| compound | space group | system | method | remark | result |
|---|---|---|---|---|---|
| CrMn2GaN | P4/mmm, tetragonal | -3% (001) biaxial strain | PET-OMat-S (machine-learned potential) | - | total energy per atom referenced to zero strain 23.83 meV/atom; mean in-plane stress σ∥ (positive = tensile) -13.17 GPa |
| Ga4PAs2Sb | Pm | -3.6% biaxial strain in the (001) plane, other dimensions held | PET-MAD-S 1.6 (machine-learned potential) | - | total energy per atom referenced to zero strain 32.02 meV/atom; mean in-plane stress σ∥ (positive = tensile) -6.582 GPa |
| ordered In0.5Ga0.5Te | I222, orthorhombic | (001) plane strained biaxially by +2.4%, remaining dimensions unchanged | DFT-PBEsol | - | total energy per atom referenced to zero strain 6.776 meV/atom; mean in-plane stress σ∥ (positive = tensile) 1.643 GPa |
| Fe3Ni2 | C2/m, monoclinic | -2.25% strain along the [001] axis, no transverse cell relaxation | MEAM (force field) | - | total energy per atom referenced to zero strain 6.149 meV/atom; uniaxial tensile stress (negative in compression) -7.787 GPa |
| natrite (disodium carbonate) | - | -2.4% (001) biaxial strain | MACE-MPA-0 (machine-learned potential) | - | total energy per atom referenced to zero strain 4.989 meV/atom; mean in-plane stress σ∥ (positive = tensile) -2.764 GPa |
| RuCoNiSi6 | P3m1, trigonal | +1.5% (0001) biaxial strain | DFT (LDA) | doubtful | total energy per atom referenced to zero strain 5.587 meV/atom; mean in-plane stress σ∥ (positive = tensile) 4.689 GPa |
| WP2 | Cmc21 | +2.4% uniaxial strain along [100], other dimensions held | PET-OMAD-S (machine-learned potential) | - | total energy per atom referenced to zero strain 7.264 meV/atom; uniaxial tensile stress (negative in compression) 6.562 GPa |
| BaTiTe3 | P63/mmc, hexagonal | +2% (0001) biaxial strain | PET-MAD-S 1.6 (machine-learned potential) | - | total energy per atom referenced to zero strain 5.662 meV/atom; mean in-plane stress σ∥ (positive = tensile) 1.355 GPa |
| SrIr2 | Fd-3m, cubic | +2% (001) biaxial strain | MACE-MPA-0 (machine-learned potential) | - | total energy per atom referenced to zero strain 9.858 meV/atom; mean in-plane stress σ∥ (positive = tensile) 3.957 GPa |
| 1T-HfS2 | P-3m1 | -3.6% biaxial strain in the (0001) plane | PBE+D3(BJ) | - | total energy per atom referenced to zero strain 32.70 meV/atom; mean in-plane stress σ∥ (positive = tensile) -7.082 GPa |
| Li2MgZrO4 | I-4m2, tetragonal | ε_[001] = -0.8%, uniaxial | rigid-ion Morse (force field) | - | total energy per atom referenced to zero strain 0.187 meV/atom; uniaxial tensile stress (negative in compression) -0.764 GPa |
| cubic SrTiO3 | Pm-3m | +0.8% biaxial strain in the (001) plane | DFT-PBE | - | total energy per atom referenced to zero strain 1.496 meV/atom; mean in-plane stress σ∥ (positive = tensile) 2.678 GPa |
| RuAs4 | P21/c | +1% biaxial strain in the (100) plane | DFT-PBE | - | total energy per atom referenced to zero strain 2.118 meV/atom; mean in-plane stress σ∥ (positive = tensile) 1.784 GPa |
| MgCdZn2Te4 | Cm, monoclinic | (001) plane strained biaxially by +1.5%, remaining dimensions unchanged | PET-OMAD-S (machine-learned potential) | - | total energy per atom referenced to zero strain 3.911 meV/atom; mean in-plane stress σ∥ (positive = tensile) 1.320 GPa |
| tetragonal PbTiO3 | P4mm | +4.5% uniaxial strain along [110] | DFT (LDA) | - | total energy per atom referenced to zero strain 16.88 meV/atom; uniaxial tensile stress (negative in compression) 10.13 GPa |
| silicon(IV) oxide | Cmcm, orthorhombic | +1% (100) biaxial strain | PET-OMAD-S (machine-learned potential) | - | total energy per atom referenced to zero strain 0.779 meV/atom; mean in-plane stress σ∥ (positive = tensile) 0.755 GPa |
| zirconium(IV) silicate | P4/nbm, tetragonal | +4.5% shear, axes [100] and [001] | rigid-ion Morse (force field) | - | total energy per atom referenced to zero strain 8.014 meV/atom; τ_shear 5.772 GPa |
| ordered PbS0.4Se0.6 | R-3m, rhombohedral | +1.5% strain along the [11-20] axis, no transverse cell relaxation | DFT (LDA) | - | total energy per atom referenced to zero strain 1.882 meV/atom; uniaxial tensile stress (negative in compression) 1.527 GPa |
| AlBN2 | Cm, monoclinic | +1.6% (100) biaxial strain | DFT-PBEsol | - | total energy per atom referenced to zero strain 7.675 meV/atom; mean in-plane stress σ∥ (positive = tensile) 8.737 GPa |
| Cd2HgSeTe2 | P3m1, trigonal | +1.5% (0001) biaxial strain | DFT-r2SCAN | - | total energy per atom referenced to zero strain 2.978 meV/atom; mean in-plane stress σ∥ (positive = tensile) 1.051 GPa |
| GeSi3O8 | C2/m | +2% uniaxial strain along [001], other dimensions held | SevenNet-l3i5 (machine-learned potential) | - | total energy per atom referenced to zero strain 3.809 meV/atom; uniaxial tensile stress (negative in compression) 7.139 GPa |
| ytterbium(II) hydride | Pnma, orthorhombic | ε_[100] = -2%, uniaxial | DFT-PBEsol | 4f levels left out | total energy per atom referenced to zero strain 0.909 meV/atom |
| molybdic anhydride | - | free-standing 2D crystal, in-plane strain: -1.6%, biaxial | PET-OMAD-S (machine-learned potential) | - | total energy per atom referenced to zero strain 4.675 meV/atom; mean in-plane 2D stress (positive = tensile) -2.809 N/m |
| BiSbSeTe2 | Pm, monoclinic | +3% shear, axes [010] and [100] | PBE+D3(BJ) | - | total energy per atom referenced to zero strain 2.423 meV/atom; τ_shear 0.839 GPa |
| Ba2ZrTiO6 | Pmm2, orthorhombic | +1.5% strain along the [001] axis, no transverse cell relaxation | PET-MAD-S 1.6 (machine-learned potential) | - | total energy per atom referenced to zero strain 1.985 meV/atom; uniaxial tensile stress (negative in compression) 2.903 GPa |
| CaCoO2 | P4/mmm, tetragonal | ε_[100] = +1%, uniaxial | rigid-ion Morse (force field) | - | total energy per atom referenced to zero strain 0.683 meV/atom; uniaxial tensile stress (negative in compression) 1.768 GPa |
| Ba2TiSnO6 | Pmm2 | +1.6% uniaxial strain along [001], other dimensions held | DFT-PBE | - | total energy per atom referenced to zero strain 1.656 meV/atom; uniaxial tensile stress (negative in compression) 2.509 GPa |
| Na2HCl | R-3m, rhombohedral | -1% (10-10) biaxial strain | PBEsol+D3(BJ) | - | total energy per atom referenced to zero strain 0.566 meV/atom; mean in-plane stress σ∥ (positive = tensile) -0.514 GPa |
| 1T-SnSe2 | P-3m1 | -2.25% uniaxial strain along [0001] | PBE+D3(BJ) | - | total energy per atom referenced to zero strain 1.158 meV/atom; uniaxial tensile stress (negative in compression) -0.631 GPa |
| Ge3Si5C5Sn3 | R3m | +4.5% biaxial strain in the (0001) plane | PET-OMat-S (machine-learned potential) | - | total energy per atom referenced to zero strain 40.17 meV/atom; mean in-plane stress σ∥ (positive = tensile) 8.195 GPa |
| In2PSb | P3m1 | +1% biaxial strain in the (0001) plane | MACE-MPA-0 (machine-learned potential) | - | total energy per atom referenced to zero strain 1.876 meV/atom; mean in-plane stress σ∥ (positive = tensile) 0.954 GPa |
| ordered AlAs0.875Sb0.125 | Pm, monoclinic | -1% (001) biaxial strain | DFT-PBEsol | - | total energy per atom referenced to zero strain 1.845 meV/atom; mean in-plane stress σ∥ (positive = tensile) -1.223 GPa |